Calculated properties

Compound	System	Functional	Work function [eV]
cobalt monosilicide (CoSi)	(001)-oriented film, ~9 Å thick	GGA-PBEsol	4.62